the gas-phase dissociative ionization e⁻ + SiH2(SiMe3) → SiH(SiMe3)⁺ + H + 2 e⁻
functional: CCSD(T)//ωB97X-D3(BJ)
remark: not checked against measurements
thermochemical threshold energy at 0 K: 10.66 eV

Zr(NMe2)4 adsorbed on bare bixbyite Y2O3(111), coverage 0.52 × 10¹⁴ cm⁻², molecular state
functional: rev-vdW-DF2//r2SCAN+rVV10
remark: not checked against measurements
adsorption energy (negative if bound): -2.81 eV

bare Cu(111), bis(cyclopentadienyl)ruthenium adsorbed on a full inhibitor layer of pyridine (bound by pyridine → C5H4N* + ½ H2; 4.7 per nm²), less one molecule per cell,, 1.48 nm² cell
functional: transition-state theory on rev-vdW-DF2//r2SCAN+rVV10
remark: not checked against measurements; with estimated vibrations
Arrhenius activation energy of molecular desorption (250 °C): 0.41 eV
log10 of the rate constant of molecular desorption in s⁻¹ (150 °C): 11.3
log10 of the rate constant of molecular desorption in s⁻¹ (250 °C): 12.3
log10 of the rate constant of molecular desorption in s⁻¹ (350 °C): 12.9

monoclinic (P21/c) ZrO<sub>2</sub> with La on 6.25% and Ge on 3.12% of cation sites and compensating vacancies on 1.56% of O sites, stress-free, Zr<sub>29</sub>La<sub>2</sub>GeO<sub>63</sub> SQS supercell, one configuration
functional: hybrid DFT (HSE06)
remark: not checked against measurements
shortest edge of the pseudocubic cell: 5.198 Å
middle edge of the pseudocubic cell: 5.216 Å
longest edge of the pseudocubic cell: 5.362 Å

the reaction CH3OH* → CH2OH* + H* on Mo(110) precovered with 2.3 (Cp) per nm², 1.75 nm² cell
functional: optB88-vdW//rev-vdW-DF2
remark: the same calculation in rev-vdW-DF2 missed its lab check on clean surfaces' barriers
activation barrier from the adsorbed reactant: 0.85 eV
reverse activation barrier from the separately adsorbed products: 1.26 eV

Hf<sub>0.5</sub>Zr<sub>0.5</sub>O<sub>2</sub>:Ti (Pca2₁, Ti on 6.25% of cation sites), single-domain (111) epitaxial film at +1% in-plane biaxial strain, single Hf<sub>15</sub>Zr<sub>15</sub>Ti<sub>2</sub>O<sub>64</sub> SQS, 1 ∥ long axis, 3 ∥ polarization defined relative to the fluorite phase
functional: DFT (r2SCAN)
remark: not checked against measurements
elastic constant C44: 84 GPa
elastic constant C55: 64 GPa
elastic constant C66: 111 GPa

wz-ZnO alloyed with Se at an anion fraction of 2.08%, relaxed lattice, Zn<sub>48</sub>O<sub>47</sub>Se simulation cell
functional: hybrid DFT (HSE06)
remark: not checked against measurements
static permittivity perpendicular to c (at fixed strain): 8.30
static permittivity along c (at fixed strain): 9.28

W, vacancy-assisted diffusion of substitutional zinc on tungsten sites, path: the lowest for long-range travel
functional: DFT (r2SCAN)
remark: the same calculation in PBEsol missed its lab check
lowest principal value of the saddle's elastic dipole less the ground state's orientation average (positive if it expands the crystal): -3.6 eV
middle principal value of the saddle's elastic dipole less the ground state's orientation average (positive if it expands the crystal): 4.6 eV
highest principal value of the saddle's elastic dipole less the ground state's orientation average (positive if it expands the crystal): 5.5 eV

Cu<sub>2</sub>O(100) slab with 5.6 bridge-bonded OH per nm² (native Cu oxide model), HfCl4 adsorbed on a full inhibitor layer of acetylacetone (enol) (bound by Hacac + OH* → C5H7O2* + H2O; 2.8 per nm²), A = 1.43 nm² per cell
functional: r2SCAN+rVV10
remark: not checked against measurements
molecular adsorption energy (negative if bound): -0.33 eV

hexagonal Os in P6<sub>3</sub>/mmc, migration of the hydrogen interstitial
functional: RPBE on rescaled r2SCAN geometries
remark: the same calculation in r2SCAN missed its lab check on activation energies
migration barrier for diffusion along [001] (without zero-point energy): 0.41 eV
migration barrier for diffusion along [001] (with zero-point energy from r2SCAN): 0.48 eV

gas-phase abstraction WH2Cp2 + H → WHCp2 + H2
functional: ωB97X-D3(BJ)
activation entropy at 298 K and 1 bar (from separated reactants, doublet path): -81.9 J/(mol K)
zero-point contribution to the activation enthalpy (from separated reactants, doublet path): 11.3 kJ/mol

amorphous In-Zn oxide (In:Zn = 1:3), O atom (bonded to 2 In and 2 Zn; 2.71 Å from the defect) at an O vacancy holding one H (charge -1; as H on metal; the missing O was bonded to 1 In and 3 Zn; nearest metals Zn at 1.5 Å, Zn at 2.0 Å, Zn at 2.1 Å, In at 2.1 Å and In at 3.5 Å)
functional: DFT (r2SCAN)
remark: not checked against measurements; a learned potential made the glass; it may ionize in a larger cell; metals trap two of the electrons, and in HSE06 such forms are almost never as stable as charge +1; without the cell's charged background, about 0.2 eV higher per unit of positive charge; with the core hole its sign may differ
initial-state O 1s binding-energy shift (relative to its element's mean in the defect-free film): 0.39 eV
initial-state O 1s binding-energy shift (relative to the same atom without the defect): 0.12 eV

gas-phase reaction Ru(acac)2(CO)2 → Ru(acac)2(CO) + CO, acac: acetylacetonate
functional: CCSD(T)//PBE0-D3(BJ)
remark: the same calculation in ωB97M-V missed its lab check
reaction enthalpy at 298 K: 166.7 kJ/mol

amorphous InGaZnO_x (In/Ga/Zn molar ratio 4/2/3), Zn atom (bonded to 5 O; 2.36 Å from the defect) at interstitial H (charge -1; as a hydroxyl; nearest metals Zn at 2.4 Å, In at 2.6 Å, In at 2.6 Å, In at 3.0 Å and In at 3.0 Å)
functional: HSE06 on r2SCAN geometries
remark: such values missed their lab check; a learned potential made the glass; it may ionize in a larger cell; metals trap two of the electrons, and in HSE06 such forms are almost never as stable as charge +1; includes a lasting rearrangement of the glass
quadrupole coupling C_Q of ⁶⁷Zn: -10.9 MHz

missing O atom near the interface of amorphous ZrO<sub>2</sub> with amorphous SiO<sub>2</sub>, 2.7 Å into the amorphous ZrO2 from interface 1, total charge +1, reaction: H in the O vacancy → the vacancy + H on a nearby anion
functional: hybrid DFT (HSE06)
remark: one path at one site in one model; not checked against measurements
forward barrier: 2.80 eV

amorphous In-Zn mixed oxide with a molar In-to-Zn ratio of 1:5, O atom (bonded to 1 In and 3 Zn; 3.73 Å from the defect) at an O vacancy (charge 0; the missing O was bonded to 4 Zn; nearest metals Zn at 1.4 Å, Zn at 1.7 Å, Zn at 2.1 Å, Zn at 2.5 Å and Zn at 3.6 Å)
functional: DFT (r2SCAN)
remark: not checked against measurements; a learned potential made the glass; with the core hole its sign may differ
initial-state O 1s binding-energy shift (relative to its element's mean in the defect-free film): -0.42 eV
initial-state O 1s binding-energy shift (relative to the same atom without the defect): 0.13 eV